Relaxed structures from a DFT study of interstitial Cu at the P core of the 30° Shockley partial in GaP (F-43m)

They can include metastable forms and reference structures, such as a clean host or a free molecule. Learned potentials proposed many of the starting structures, and made any amorphous part.

The defect in the dipole's cell (CuGa288P288, net moment 1 μB), relaxed in r2SCAN:
577
Lattice="20.6184 -18.908 0.9328 19.5518 18.908 -0.8187 0 0 15.4207" pbc="T T T"
P 12.017 9.046 -0.343
Ga 27.623 9.836 -0.274
P 16.535 5.896 -0.174
Ga 25.443 6.674 -0.196
P 18.741 9.033 -0.155
P 25.413 9.031 -0.199
Ga 14.263 9.826 -0.223
P 14.286 12.19 -0.196
P 21.073 2.742 -0.067
Ga 16.598 3.538 -0.11
Ga 23.289 3.531 -0.091
P 23.225 5.889 -0.144
Ga 18.768 6.675 -0.142
Ga 20.97 9.815 -0.149
P 20.971 12.176 -0.115
Ga 16.529 12.97 -0.124
Ga 23.193 12.96 -0.143
P 23.221 15.32 -0.07
Ga 14.605 0.385 0.042
Ga 21.183 0.384 0.043
P 16.591 15.331 -0.04
Ga 18.832 16.131 -0.015
P 12.438 -0.434 0.055
Ga 25.827 -2.745 0.229
Ga 12.466 -2.801 0.26
P 30.426 -3.448 0.388
Ga 10.31 -6.021 0.453
Ga 30.408 -5.833 0.48
P 10.307 -3.702 0.457
P 8.069 -6.731 0.575
Ga 5.881 -2.796 0.689
Ga 32.694 -2.701 0.827
P 5.944 -0.419 0.814
Ga 3.782 0.41 0.921
P 39.637 -0.408 1.063
Ga 37.435 0.396 1.12
P 4.045 2.767 1.149
P 32.867 -0.356 1.23
Ga 6.302 3.544 1.193
P 6.375 5.908 1.313
Ga 33.164 3.602 1.442
P 33.201 5.951 1.476
Ga 8.624 6.675 1.474
P 10.982 2.706 1.618
P 30.953 2.886 1.609
Ga 28.76 6.73 1.611
P 28.744 9.076 1.632
Ga 10.895 9.864 1.556
P 9.157 -0.64 1.705
P 13.158 5.883 1.661
P 26.561 5.902 1.724
Ga 15.403 6.675 1.739
P 15.385 9.038 1.718
Ga 24.301 9.809 1.738
P 17.726 2.745 1.839
P 24.407 2.747 1.839
Ga 13.252 3.518 1.755
Ga 19.951 3.529 1.849
Ga 26.617 3.54 1.776
P 19.886 5.887 1.793
Ga 22.11 6.67 1.784
P 22.079 9.028 1.775
Ga 17.623 9.819 1.77
P 17.637 12.181 1.805
P 24.291 12.165 1.77
Ga 19.868 12.968 1.823
P 28.887 -0.391 1.882
Ga 24.537 0.388 1.936
P 19.918 15.33 1.904
Ga 22.146 16.129 1.885
P 15.649 -0.402 2.019
P 22.325 -0.404 1.971
Ga 11.334 0.252 1.978
Ga 17.861 0.389 1.983
P 18.009 -16.143 2.122
Ga 20.232 -15.345 2.091
P 20.234 -3.544 2.103
Ga 15.772 -2.762 2.125
Ga 22.458 -2.76 2.107
P 20.295 -12.984 2.165
Ga 15.863 -12.183 2.221
Ga 22.525 -12.196 2.175
P 15.868 -9.827 2.242
P 22.549 -9.834 2.202
Ga 24.784 -9.051 2.245
Ga 18.088 -9.045 2.201
P 18.067 -6.686 2.183
P 24.778 -6.689 2.219
Ga 20.29 -5.903 2.169
P 13.564 -3.557 2.204
P 26.973 -3.535 2.197
Ga 29.205 -2.709 2.239
Ga 30.939 0.628 2.241
Ga 13.609 -5.918 2.255
Ga 27.013 -5.895 2.288
P 29.277 -9.856 2.388
Ga 11.418 -9.071 2.367
P 11.402 -6.721 2.391
P 31.533 -6.665 2.443
Ga 9.174 -2.89 2.373
Ga 6.953 -5.964 2.519
Cu 9.182 1.446 2.54
P 6.96 -3.614 2.585
Ga 33.786 -5.909 2.653
P 33.838 -3.548 2.736
Ga 36.103 -2.777 2.828
Ga 7.073 0.296 2.754
P 2.736 -0.407 2.859
Ga 0.535 0.401 2.915
P 36.335 -0.419 3.03
Ga 34.143 0.362 3.127
P 7.417 2.755 3.15
P 34.248 2.752 3.326
Ga 32.097 6.721 3.423
Ga 29.887 3.696 3.548
P 9.772 5.908 3.459
P 29.859 6.019 3.539
P 12.02 9.057 3.513
Ga 9.859 3.575 3.552
Ga 12.034 6.684 3.565
Ga 14.264 9.835 3.635
Ga 27.634 9.831 3.579
P 14.366 2.732 3.721
P 27.728 2.757 3.697
P 16.531 5.889 3.683
P 23.231 5.89 3.709
Ga 18.765 6.672 3.714
Ga 25.448 6.68 3.657
P 18.741 9.031 3.7
P 25.417 9.038 3.655
Ga 20.97 9.815 3.707
P 14.28 12.2 3.661
P 20.975 12.176 3.741
Ga 16.523 12.973 3.735
Ga 23.199 12.961 3.715
Ga 27.803 0.374 3.825
P 21.078 2.744 3.785
Ga 16.602 3.53 3.752
Ga 23.292 3.531 3.761
P 16.575 15.333 3.825
P 23.237 15.325 3.791
Ga 18.813 16.131 3.845
P 19.005 -0.403 3.903
P 25.607 -0.405 3.902
Ga 14.504 0.377 3.935
Ga 21.212 0.386 3.887
P 21.332 -16.139 4.014
Ga 23.569 -15.34 4.023
P 16.901 -3.55 4.048
Ga 19.115 -2.76 4.021
P 12.275 -0.435 4.039
Ga 16.902 -15.349 4.066
P 16.962 -12.985 4.132
P 23.639 -12.98 4.106
Ga 19.182 -12.196 4.1
P 19.199 -9.834 4.126
Ga 21.426 -9.049 4.125
P 21.412 -6.689 4.105
Ga 16.953 -5.908 4.112
Ga 23.642 -5.907 4.131
P 23.589 -3.549 4.057
Ga 12.452 -2.79 4.139
Ga 25.818 -2.754 4.091
Ga 25.879 -12.199 4.169
P 25.914 -9.832 4.188
Ga 14.759 -9.052 4.18
P 14.738 -6.697 4.167
P 28.171 -6.664 4.242
P 30.44 -3.444 4.238
P 12.546 -9.844 4.263
Ga 28.156 -9.041 4.292
Ga 10.27 -5.921 4.322
Ga 30.413 -5.831 4.333
P 10.238 -3.539 4.35
P 8.064 -6.724 4.43
Ga 5.911 -2.813 4.56
Ga 32.73 -2.732 4.67
P 6.087 -0.441 4.732
Ga 31.008 0.625 4.722
Ga 3.876 0.4 4.787
P 39.579 -0.407 4.933
Ga 37.377 0.397 5.002
P 4.077 2.763 5.013
P 33.057 -0.413 5.074
Ga 6.332 3.546 5.123
P 6.388 5.909 5.173
Ga 33.185 3.607 5.276
P 33.209 5.953 5.33
P 30.988 2.869 5.425
Ga 8.632 6.682 5.369
Ga 10.895 9.868 5.416
P 10.971 2.689 5.531
P 13.157 5.882 5.522
Ga 28.755 6.734 5.491
P 28.743 9.077 5.496
Ga 13.222 3.515 5.616
Ga 26.608 3.543 5.612
P 19.889 5.888 5.647
P 26.556 5.904 5.579
Ga 15.402 6.673 5.596
Ga 22.113 6.669 5.637
P 15.385 9.036 5.572
P 22.08 9.027 5.63
Ga 17.623 9.817 5.625
Ga 24.301 9.805 5.594
P 24.29 12.161 5.63
P 29.065 -0.341 5.728
P 17.738 2.746 5.695
P 24.401 2.747 5.695
Ga 19.96 3.531 5.704
P 17.638 12.178 5.658
Ga 19.868 12.967 5.676
Ga 22.139 16.131 5.735
P 15.693 -0.411 5.832
P 22.305 -0.406 5.839
Ga 17.892 0.39 5.812
Ga 24.507 0.388 5.815
P 19.915 15.328 5.753
Ga 20.22 -15.342 5.949
P 17.995 -16.142 5.981
P 20.29 -12.981 6.021
Ga 22.52 -12.189 6.033
P 18.068 -6.687 6.042
Ga 20.29 -5.904 6.027
P 13.588 -3.579 6.042
P 20.233 -3.546 5.963
P 26.995 -3.517 6.05
Ga 15.79 -2.77 5.97
Ga 22.454 -2.762 5.966
Ga 11.171 0.354 6.014
Ga 15.869 -12.181 6.074
P 15.87 -9.826 6.1
P 22.549 -9.828 6.057
Ga 18.089 -9.045 6.058
Ga 24.785 -9.044 6.103
P 24.785 -6.681 6.074
Ga 13.623 -5.936 6.101
Ga 27.023 -5.882 6.142
Ga 29.234 -2.676 6.087
P 29.278 -9.851 6.248
Ga 11.423 -9.089 6.196
P 11.416 -6.744 6.194
P 31.53 -6.662 6.3
Ga 6.954 -5.979 6.384
Ga 9.159 -2.896 6.376
Ga 33.782 -5.906 6.519
P 6.951 -3.632 6.468
P 33.825 -3.544 6.615
Ga 36.086 -2.765 6.695
P 2.727 -0.404 6.68
Ga 0.534 0.405 6.74
Ga 7.075 0.406 6.722
P 36.264 -0.402 6.925
Ga 34.055 0.421 7.048
P 7.47 2.734 7.036
P 9.154 -0.6 7.054
P 34.234 2.785 7.193
P 9.767 5.854 7.32
Ga 32.092 6.718 7.277
Ga 9.765 3.472 7.367
Ga 29.893 3.59 7.383
P 29.874 5.948 7.386
Ga 12.013 6.673 7.421
P 12.016 9.049 7.368
Ga 27.624 9.826 7.437
P 27.709 2.772 7.542
P 16.539 5.898 7.538
Ga 25.443 6.671 7.515
P 25.413 9.028 7.512
Ga 14.262 9.826 7.489
P 14.285 12.191 7.514
Ga 27.879 0.42 7.619
P 14.389 2.742 7.566
P 21.076 2.742 7.644
Ga 16.612 3.541 7.604
Ga 23.292 3.53 7.619
P 23.226 5.888 7.566
Ga 18.771 6.676 7.568
P 18.742 9.034 7.556
Ga 20.97 9.815 7.562
P 20.97 12.175 7.597
Ga 16.527 12.97 7.587
Ga 23.191 12.958 7.57
P 23.21 15.318 7.644
P 25.666 -0.393 7.729
P 16.586 15.33 7.671
Ga 18.824 16.132 7.698
P 12.477 -0.444 7.818
P 18.982 -0.402 7.768
Ga 14.635 0.393 7.754
Ga 21.192 0.384 7.753
P 21.331 -16.137 7.863
Ga 16.9 -15.344 7.928
Ga 23.568 -15.339 7.875
P 16.895 -3.549 7.909
P 23.597 -3.542 7.911
Ga 19.109 -2.759 7.879
Ga 25.827 -2.745 7.939
P 16.96 -12.981 7.99
P 23.639 -12.978 7.957
Ga 19.182 -12.194 7.958
Ga 25.881 -12.2 8.028
P 19.201 -9.832 7.982
P 25.914 -9.833 8.043
Ga 14.752 -9.056 8.038
Ga 21.428 -9.046 7.982
P 14.732 -6.699 8.028
P 21.416 -6.686 7.961
Ga 16.948 -5.908 7.969
Ga 23.647 -5.902 7.985
Ga 12.497 -2.814 7.978
P 12.533 -9.838 8.12
P 28.167 -6.663 8.099
P 30.425 -3.447 8.099
Ga 28.155 -9.039 8.15
Ga 10.32 -6.066 8.159
Ga 30.408 -5.832 8.192
P 10.35 -3.749 8.163
P 8.073 -6.741 8.286
Ga 5.863 -2.794 8.409
Ga 32.693 -2.7 8.538
P 5.901 -0.416 8.561
Ga 3.751 0.424 8.651
P 39.62 -0.408 8.78
Ga 37.423 0.397 8.833
P 32.867 -0.355 8.94
P 4.056 2.774 8.871
Ga 6.327 3.543 8.949
P 6.383 5.907 9.034
Ga 33.163 3.602 9.153
P 33.2 5.95 9.189
Ga 8.636 6.672 9.212
P 9.219 -0.605 9.327
P 10.994 2.699 9.338
P 30.952 2.886 9.32
Ga 28.761 6.726 9.321
P 28.746 9.071 9.343
Ga 10.894 9.865 9.27
Ga 13.222 3.533 9.448
P 13.166 5.895 9.37
P 26.561 5.9 9.434
P 15.388 9.042 9.429
Ga 24.304 9.812 9.448
Ga 26.617 3.539 9.487
P 19.889 5.89 9.504
Ga 15.406 6.68 9.45
Ga 22.113 6.672 9.495
P 22.083 9.03 9.485
Ga 17.625 9.822 9.481
P 17.637 12.183 9.516
P 24.298 12.169 9.479
Ga 19.868 12.969 9.534
P 28.887 -0.391 9.593
Ga 24.538 0.388 9.647
P 17.735 2.748 9.552
P 24.408 2.747 9.551
Ga 19.957 3.532 9.561
P 19.914 15.33 9.615
Ga 22.139 16.13 9.598
P 15.675 -0.403 9.724
P 22.327 -0.404 9.683
Ga 11.317 0.369 9.671
Ga 17.879 0.392 9.691
P 18.004 -16.142 9.834
Ga 20.226 -15.342 9.804
P 20.236 -3.545 9.816
Ga 15.787 -2.763 9.835
Ga 22.459 -2.76 9.819
P 20.292 -12.981 9.876
Ga 15.863 -12.184 9.932
Ga 22.522 -12.193 9.889
P 22.547 -9.832 9.913
Ga 18.088 -9.045 9.913
P 18.069 -6.687 9.896
P 24.777 -6.687 9.93
Ga 20.291 -5.903 9.881
P 13.585 -3.569 9.917
P 26.972 -3.533 9.909
Ga 29.205 -2.708 9.95
P 15.869 -9.829 9.955
Ga 24.782 -9.048 9.959
Ga 13.619 -5.929 9.964
Ga 27.012 -5.893 10
Ga 9.197 -2.897 10.015
Ga 30.939 0.628 9.953
P 29.278 -9.857 10.101
Ga 11.425 -9.089 10.076
P 11.416 -6.744 10.097
P 31.533 -6.664 10.154
Ga 6.962 -5.96 10.227
P 6.978 -3.608 10.28
Ga 33.785 -5.909 10.364
P 33.836 -3.548 10.448
Ga 7.214 0.382 10.365
Ga 36.101 -2.777 10.54
P 2.711 -0.408 10.573
Ga 0.518 0.404 10.63
P 36.331 -0.419 10.744
Ga 34.14 0.362 10.84
P 7.505 2.707 10.855
P 34.245 2.752 11.039
Ga 32.097 6.722 11.137
Ga 9.785 3.456 11.187
P 9.775 5.845 11.163
P 12.017 9.048 11.223
Ga 29.887 3.696 11.259
P 29.859 6.02 11.251
Ga 12.015 6.67 11.271
Ga 14.26 9.831 11.344
Ga 27.634 9.832 11.288
P 14.363 2.745 11.413
P 27.728 2.757 11.408
P 16.534 5.893 11.392
P 23.231 5.891 11.42
Ga 18.767 6.674 11.424
Ga 25.449 6.681 11.367
P 18.744 9.034 11.41
P 25.419 9.038 11.365
Ga 20.973 9.819 11.417
P 14.279 12.197 11.372
P 20.981 12.181 11.449
Ga 16.522 12.972 11.446
Ga 23.206 12.969 11.423
Ga 27.802 0.375 11.537
P 21.078 2.744 11.498
Ga 16.597 3.534 11.458
Ga 23.292 3.531 11.473
P 16.574 15.332 11.536
P 23.254 15.333 11.491
P 19.007 -0.402 11.618
P 25.606 -0.404 11.614
Ga 14.511 0.391 11.616
Ga 21.213 0.387 11.601
Ga 18.813 16.13 11.557
P 21.327 -16.137 11.723
Ga 23.566 -15.338 11.736
Ga 19.116 -2.759 11.734
P 12.293 -0.422 11.677
Ga 16.899 -15.348 11.778
P 16.96 -12.984 11.845
P 23.638 -12.978 11.817
Ga 19.18 -12.194 11.812
P 19.198 -9.833 11.838
Ga 21.425 -9.047 11.837
P 21.411 -6.687 11.818
Ga 16.954 -5.907 11.824
Ga 23.641 -5.906 11.842
P 16.903 -3.549 11.764
P 23.588 -3.548 11.77
Ga 12.449 -2.781 11.828
Ga 25.817 -2.753 11.803
Ga 25.88 -12.198 11.883
P 25.914 -9.831 11.898
Ga 14.759 -9.052 11.894
P 14.739 -6.697 11.882
P 30.44 -3.444 11.95
P 12.546 -9.843 11.981
Ga 28.157 -9.04 12.002
P 28.17 -6.663 11.952
Ga 10.277 -5.927 12.009
Ga 30.412 -5.831 12.044
P 10.245 -3.555 12.004
P 8.068 -6.723 12.137
Ga 5.93 -2.785 12.253
P 6.143 -0.415 12.346
Ga 32.73 -2.733 12.381
Ga 31.008 0.625 12.434
Ga 3.915 0.398 12.457
P 39.575 -0.408 12.648
Ga 37.375 0.398 12.716
P 4.083 2.76 12.713
P 33.056 -0.413 12.787
Ga 6.345 3.526 12.775
P 6.392 5.897 12.874
Ga 33.184 3.608 12.989
P 33.208 5.956 13.045
P 30.988 2.87 13.137
Ga 8.64 6.669 13.05
Ga 10.894 9.864 13.123
P 10.962 2.698 13.193
P 13.159 5.886 13.226
Ga 28.755 6.739 13.202
P 28.742 9.083 13.208
Ga 13.202 3.521 13.303
Ga 26.608 3.544 13.324
P 26.557 5.906 13.29
Ga 15.4 6.675 13.303
Ga 22.112 6.67 13.347
P 15.387 9.038 13.281
P 22.08 9.028 13.34
Ga 17.625 9.819 13.334
Ga 24.302 9.808 13.304
P 24.293 12.164 13.338
P 29.064 -0.341 13.439
P 17.731 2.747 13.403
P 24.401 2.747 13.407
Ga 19.954 3.531 13.414
P 19.888 5.889 13.357
P 17.641 12.18 13.367
Ga 19.872 12.969 13.385
Ga 22.153 16.133 13.437
P 15.675 -0.404 13.534
Ga 17.879 0.39 13.521
Ga 24.505 0.388 13.527
P 19.925 15.33 13.461
P 22.303 -0.406 13.553
Ga 11.164 0.368 13.597
P 17.993 -16.142 13.691
Ga 20.217 -15.342 13.659
P 20.289 -12.981 13.732
Ga 22.519 -12.189 13.742
Ga 20.288 -5.903 13.739
P 13.572 -3.566 13.747
P 20.231 -3.545 13.676
Ga 15.777 -2.763 13.678
Ga 22.453 -2.761 13.678
Ga 15.868 -12.179 13.787
P 15.869 -9.824 13.814
P 22.549 -9.827 13.768
Ga 18.088 -9.043 13.771
Ga 24.784 -9.042 13.812
P 18.066 -6.685 13.756
P 24.784 -6.679 13.784
Ga 13.615 -5.924 13.809
P 26.995 -3.516 13.76
Ga 29.233 -2.676 13.798
Ga 11.419 -9.073 13.909
P 11.405 -6.724 13.907
Ga 27.023 -5.882 13.852
P 29.28 -9.86 13.953
P 31.531 -6.664 14.011
Ga 9.169 -2.878 14.015
Ga 6.955 -5.967 14.088
Ga 33.782 -5.907 14.229
P 6.961 -3.623 14.16
P 33.826 -3.545 14.326
Ga 36.087 -2.766 14.406
P 9.216 -0.595 14.435
P 2.758 -0.403 14.365
Ga 0.556 0.402 14.441
Ga 7.138 0.394 14.362
P 36.265 -0.403 14.639
P 7.468 2.731 14.724
Ga 34.056 0.42 14.76
P 34.235 2.785 14.904
Ga 9.754 3.474 15.032
P 9.768 5.855 15.017
Ga 32.089 6.726 14.989
Ga 29.893 3.593 15.094
P 29.874 5.951 15.096
Ga 12.013 6.669 15.124
Ga 27.879 0.421 15.33
P 14.37 2.737 15.264
P 27.71 2.774 15.253
P 25.666 -0.392 15.44
P 18.969 -0.4 15.48
P 21.333 -16.139 15.567
Ga 16.901 -15.345 15.64
Ga 23.569 -15.343 15.572
P 16.884 -3.544 15.619
P 23.597 -3.543 15.622
Ga 19.101 -2.758 15.59
P 16.961 -12.982 15.701
P 23.64 -12.982 15.662
Ga 19.182 -12.194 15.669
Ga 25.882 -12.203 15.723
P 19.202 -9.833 15.693
P 25.914 -9.835 15.748
Ga 14.748 -9.048 15.749
Ga 21.428 -9.046 15.693
P 14.723 -6.69 15.738
P 21.416 -6.686 15.672
Ga 16.941 -5.903 15.68
Ga 23.647 -5.902 15.696
P 12.528 -9.826 15.833
P 28.167 -6.666 15.807
Ga 28.156 -9.043 15.852
